We ran DFT (PBE) on Sc2VN3 (P-3m1) and found that its density of electronic states g(E) within roughly 0.2 eV on either side of the Fermi level is 0.294 states/eV per atom, its G<sub>VRH</sub> is 170.8 GPa, its isotropic Young's modulus in the Voigt–Reuss–Hill (VRH) scheme is 411.9 GPa, its second-order elastic constant C<sub>11</sub> is 455.6 GPa, its second-order elastic constant C<sub>12</sub> is 124.4 GPa and its second-order elastic constant C<sub>13</sub> is 115.5 GPa.
We ran r2SCAN meta-GGA on the (11-20) FePd surface (R-3m) (d<sub>slab</sub> = 5.4 Å) and found that its magnetic moment per atom is 1.72 μ_B/atom.
When MnCoF<sub>4</sub> (Cmmm) is calculated with DFT (PBEsol) (remark: not the ground state), the E<sub>form</sub> is -1.91 eV atom⁻¹.
We ran DFT (PBEsol) on the (0 1 0) Co<sub>2</sub>Ge surface (Pnma) (d<sub>slab</sub> = 7.6 Å) and found that its magnetic moment per atom is 0.61 μ_B/atom.
We ran r2SCAN meta-GGA on a neutral Sc vacancy defect (site 3 of 3) in MgSc<sub>7</sub> (P-6m2) (24-atom supercell) and found that its avg. 1NN radial relaxation around the defect (+ outward, − inward) is 0.047 Å and its maximum host-atom displacement Δr<sub>max</sub> is 0.161 Å.
We ran r2SCAN meta-GGA on the (0001) AuAg<sub>2</sub> surface (P-3m1) (d<sub>slab</sub> = 21.7 Å) and found that its density of electronic states g(E) within roughly 0.2 eV on either side of the Fermi level is 0.283 states/eV per atom.
When the (11-20) MgS<sub>2</sub> surface (R-3m) (d<sub>slab</sub> = 21.9 Å) is calculated with DFT-LDA, the ionization energy is 5.17 eV.
When wurtzite CdO (P6<sub>3</sub>mc) is calculated with HSE06 hybrid DFT, the theoretical VBM–CBM gap is 1.12 eV. In the lab, CdO (Fm-3m) shows an optical gap of 2.3 eV (undoped).
We ran DFT (PBE) on a Co dopant on a Ni site (next to 3 In, 2 Ni and 3 Sb) in Ni<sub>3</sub>In<sub>2</sub>Sb<sub>2</sub> (Cm) (with 16.7% cobalt) and found that its density of electronic states g(E) within roughly 0.4 eV on either side of the Fermi level is 0.554 states/eV per atom.
We ran vdW-DF-C09 on Bi<sub>4</sub>PO<sub>4</sub>Cl (C2/m) and found that its theoretical VBM–CBM gap is 0.23 eV.
We ran DFT (PBE) on AuCoNi2Sn4 (P2/m) and found that its volume per atom is 19.2 Å^3/atom.
When RbBSe<sub>3</sub> (P2<sub>1</sub>/c) is calculated with HSE06@PBE, the theoretical VBM–CBM gap is 2.52 eV.
We ran DFT (PBEsol) on GeZnSnO4 (Imma) and found that its crystallographic density D<sub>x</sub> is 5.925 g/cc, its nearest-neighbor distance averaged over all atoms is 2.058 Å, its a is 6.124 Å, its unit-cell parameter b is 6.452 Å, its c is 9.098 Å and its Ge–neighbour distance averaged over the 6 closest atoms is 2.274 Å.
When the (0001) Ir<sub>2</sub>Ni surface (P-3m1) (d<sub>slab</sub> = 19.2 Å) is calculated with DFT (PBE), the density of electronic states g(E) within roughly 0.2 eV on either side of the Fermi level is 1.398 states/eV per atom, the spin polarisation of the electronic states near the Fermi level is -2.69 % and the maximum spin magnetic moment on a single atom is 0.377 μ_B.
When the (1 0 0) rutile VO<sub>2</sub> surface (d<sub>slab</sub> = 11.5 Å) is calculated with DFT (PBE), the density of electronic states g(E) within roughly 0.2 eV on either side of the Fermi level is 0.459 states/eV per atom, the spin polarisation of the electronic states near the Fermi level is 96.50 % and the maximum spin magnetic moment on a single atom is 1.301 μ_B.
We ran DFT (PBE) on the (1 1 0) Ta<sub>2</sub>MoCo surface (Fm-3m) (d<sub>slab</sub> = 8.9 Å) and found that its work function φ is 4.58 eV.